DFT results

Calculations on an O atom (bonded to 4 Zn; 3.52 Å from the defect) at interstitial H (charge +1; as a hydroxyl; nearest metals Zn at 2.4 Å, Zn at 2.5 Å, Zn at 2.6 Å, In at 2.7 Å and Zn at 3.0 Å) in amorphous ternary oxide containing indium and zinc in a mole ratio of 1 to 2 with r2SCAN (remark: not checked against measurements; a learned potential made the glass; without the cell's charged background, about 0.2 eV higher per unit of positive charge; with the core hole its sign may differ) yield an initial-state O 1s binding-energy shift (relative to its element's mean in the defect-free film) of 0.17 eV and an initial-state O 1s binding-energy shift (relative to the same atom without the defect) of 0.07 eV.

With r2SCAN, we obtain for an O atom (of a hydroxyl; neighbours Zn at 1.95 Å (which has 4 O), Zn at 2.03 Å (4 O); H at 0.967 Å; 0.97 Å from the defect) at interstitial H (charge -1; as a hydroxyl; nearest metals Zn at 2.5 Å, Zn at 2.5 Å, Zn at 3.3 Å, Zn at 3.4 Å and Zn at 3.6 Å) in amorphous Ga-Zn oxide (Ga:Zn = 1:5) (remark: not checked against measurements; a learned potential made the glass; it may ionize in a larger cell; metals trap two of the electrons, and in HSE06 such forms are almost never as stable as charge +1; without the cell's charged background, about 0.2 eV higher per unit of positive charge; with the core hole its sign may differ) an initial-state O 1s binding-energy shift (relative to its element's mean in the defect-free film) of 0.00 eV and an initial-state O 1s binding-energy shift (relative to the same atom without the defect) of 0.24 eV.

Calculations on an O atom (neighbours In at 2.04 Å (which has 5 O), In at 2.10 Å (5 O), In at 2.10 Å (5 O); 3.03 Å from the defect) at an O vacancy (charge +2; the missing O was bonded to 4 In and 1 Zn; nearest metals Zn at 2.3 Å, In at 2.4 Å, In at 2.4 Å, In at 2.5 Å and In at 2.8 Å) in amorphous ternary oxide containing indium and zinc in a mole ratio of 2 to 1 with r2SCAN (remark: not checked against measurements; a learned potential made the glass; includes a lasting rearrangement of the glass; without the cell's charged background, about 0.2 eV higher per unit of positive charge; with the core hole its sign may differ) yield an initial-state O 1s binding-energy shift (relative to its element's mean in the defect-free film) of -0.24 eV and an initial-state O 1s binding-energy shift (relative to the same atom without the defect) of -0.53 eV.

Calculations on an O atom (bonded to 1 Ga and 2 Zn; 3.23 Å from the defect) at an O vacancy (charge +2; the missing O was bonded to 3 Ga; nearest metals Ga at 1.7 Å, Ga at 1.9 Å, Ga at 2.5 Å, Ga at 3.3 Å and Zn at 3.3 Å) in amorphous ternary oxide containing gallium and zinc in a mole ratio of 2 to 1 with r2SCAN (remark: not checked against measurements; a learned potential made the glass; includes a lasting rearrangement of the glass; without the cell's charged background, about 0.2 eV higher per unit of positive charge; with the core hole its sign may differ) yield an initial-state O 1s binding-energy shift (relative to its element's mean in the defect-free film) of 0.34 eV and an initial-state O 1s binding-energy shift (relative to the same atom without the defect) of 0.79 eV.